Computed values

According to PBEsol, YGaN2 [P-4m2] has a polarization-averaged long-wavelength refractive index of 2.682.
According to PET-MAD-S 1.6 (machine-learned potential), InAl2N3 [P3m1] has a mean atomic volume of 12.1 Å^3/atom.
At the LDA level, antifluorite diberyllium carbide (+3% (001) biaxial strain, out-of-plane dimension fixed) shows a calculated band gap Eg of 0.75 eV.
At the PET-OMat-S (machine-learned potential) level, thallium indium sulfide-III [P63/mmc] shows a ΔHf of -0.53 eV per atom.